Calculated properties

transition-state theory with Eckart tunneling on PBE0-D3(BJ)//ωB97X-D3(BJ) gives the gas-phase protolysis SiH(CH3)2(OCH3) + CH3OH → SiH(CH3)(OCH3)2 + CH4 (remark: the same calculation in ωB97M-V missed its lab check on rates) a log10 k at 100 °C (high-pressure limit, k in cm³ molecule⁻¹ s⁻¹) of -35.8, a log10 k at 200 °C (high-pressure limit, k in cm³ molecule⁻¹ s⁻¹) of -31.5, a log10 k at 300 °C (high-pressure limit, k in cm³ molecule⁻¹ s⁻¹) of -28.6 and a log10 k at 400 °C (high-pressure limit, k in cm³ molecule⁻¹ s⁻¹) of -26.5. rev-vdW-DF2 gives an ordered monolayer of the thiol C6H5F9S (R-SH → RS* + H*, R = 1H,1H,2H,2H-perfluorohexyl, H* on a surface anion) on clean rutile SnO2 (110) surface (surface density 2.33 molecules per nm², 1 in each cell) (remark: this kind of calculation missed its lab check; sensitive to the slab's thickness; such changes were mostly too negative) a WF shift vs. uncoated substrate (flat-band vacuum-level step) of -0.16 eV. r2SCAN-D4//ωB97X-D3(BJ) gives the reactant complex of the gas-phase abstraction Al(CH3)2Cl + F → Al(CH2)(CH3)Cl + HF (doublet) (remark: not checked against measurements) a ΔH_298 with respect to the isolated reactants of -365.0 kJ mol⁻¹. rev-vdW-DF2 gives Al(hfac) adsorbed on Al-terminated θ-CuAl2(001) precovered with 8.2 F per nm² (1.83 nm² cell, hfac: hexafluoroacetylacetonate) (remark: this method missed its lab check on clean surfaces; the surface itself rearranges; may include a further rebuilding of the surface) a formation energy w.r.t. Al(s) + H2O(g) + CH4(g) + HF(g) + H2(g) of 7.27 eV and a change in adsorption energy relative to the clean surface (positive = weaker binding) of 0.30 eV. r2SCAN+rVV10//rev-vdW-DF2 gives MoO2Cl2* dissociation into MoOCl2* and O* on Si-terminated Mo3Si(110) with 17.7 preadsorbed Mo atoms per nm² (1.35 nm² surface supercell) (remark: the same calculation in rev-vdW-DF2 missed its lab check on clean surfaces' barriers; the barrier may be far too high, as the path may not begin at the reactant's lowest pose) a TS energy vs. gas-phase reactant of -7.59 eV. PBEsol ΔSCF on r2SCAN+rVV10 geometries predicts that an N atom (in C9H17N2Zr; bonded to 2 C and Zr, and to Hf of the surface; one of 2 alike) of the adsorbed product of the step O-H* + ZrCp(NMe2)3 → O-Zr(C5H5)(NMe2)2* + HNMe2 on hydroxylated (-111) surface of monoclinic HfO2 with 2.3 terminal and 2.3 bridging OH groups per nm² (adsorption density 0.76 nm⁻²) (remark: not checked against measurements; the product may have lower forms) has a N 1s core-level binding-energy shift relative to N bonded to 2 C and Zr in gaseous ZrCp(NMe2)3, averaged over 3 such atoms of 0.19 eV. RPBE on r2SCAN geometries gives Mn_N in tantalum nitride Ta4N5 [I4/m] (lowest-energy inequivalent site) (remark: not checked against measurements) a solution energy of Mn relative to bulk Mn and N2 of 2.64 eV. HSE06 ΔSCF gives a Zn atom (bonded to 3 O at 1.91 to 2.11 Å and 1 S at 2.27 Å; bonded to the added S; 1.7 Å into the amorphous InGaZnO4 from the interface) at an O vacancy with added S (charge 0; 2.6 Å into the amorphous InGaZnO4 from the interface) in a stack of a-Al2O3/a-InGaZnO4 stack (remark: atoms' shifts narrowly missed their lab check; one small model of the interface) a Zn 2p binding energy shift relative to the average inside the defect-free amorphous InGaZnO4 of 0.33 eV. HSE gives the Ca_Al-Zn_Al complex in wurtzite aluminum nitride (lowest-energy structure taken separately for each charge) (remark: not checked against measurements) a formation energy change ΔE_form at the VBM for defect charge -1 and a -1.5% hydrostatic change in cell volume of 317 meV, a formation energy change ΔE_form at the VBM for defect charge -1 and a +1.5% hydrostatic change in cell volume of -314 meV, a ΔE_form (-2% biaxial strain, (001) plane, q = -1, E_F at VBM) of 900 meV, a ΔE_form (+2% biaxial strain, (001) plane, q = -1, E_F at VBM) of -962 meV, a change in defect formation energy at -1% strain under uniaxial stress along [100] for charge state -1, most favorable orientation, Fermi level at the VBM of 164 meV and a change in defect formation energy at +1% strain under uniaxial stress along [100] for charge state -1, most favorable orientation, Fermi level at the VBM of -174 meV. PBE0-D3(BJ)//ωB97X-D3(BJ) gives an intermediate complex in the ligand exchange W(CH3)Cl4 + Al(CH3)3 → W(CH3)2Cl3 + Al(CH3)2Cl in the gas phase (doublet, with both the old and the new bonds) (remark: not checked against measurements; strong spin-orbit coupling is left out) a ΔH_298 with respect to the isolated reactants of -83.7 kJ mol⁻¹. r²SCAN predicts that decohesion at a (111) layer of indium atoms substituting for copper in copper [Fm-3m] (In coverage 6.03 atoms nm⁻² or 1 per 3 primitive 1×1 cells, no net cell charge, cleavage through a 2.06 Å interlayer gap) (remark: not checked against measurements) has a change in rigid work of separation per In atom relative to the pure crystal of -0.93 eV, an ideal cleavage strength (rigid separation) of 16.2 GPa and a peak traction change Δσ_max/σ_max,0 relative to the pure crystal of -26.8 %. r2SCAN on HSE06 geometries predicts that the F_O-Fe_Ga complex in beta-gallium oxide (charge 0, spin 2, on the O site with 3 Ga at a mean 1.91 Å and the Ga site with 6 O at a mean 2.00 Å, about C1 symmetry, nucleus: O with 2 Ga at 1.80 to 1.90 Å and 1 Fe at 2.06 Å, 2.06 Å from the atom with the most spin) has an eQV_zz/h at the ¹⁷O nucleus of -4.26 MHz and an atomic spin population (Voronoi partitioning) of 0.055 electrons.